CsClF6 [R-3] by PET-MAD-S 1.6+D3(BJ) (machine-learned potential) -> elastic stiffness constant C44 2.49 GPa, Voigt-Reuss-Hill Poisson ratio ν_VRH 0.331
WRu2Co [R-3m] by PET-OMat-S (machine-learned potential) -> elastic stiffness constant C44 106.9 GPa, Voigt-Reuss-Hill Poisson ratio ν_VRH 0.297, longitudinal sound velocity vl (polycrystalline) 5.432 km/s, transverse sound velocity vt of the polycrystalline aggregate 2.918 km/s, θD from elastic constants 403.5 K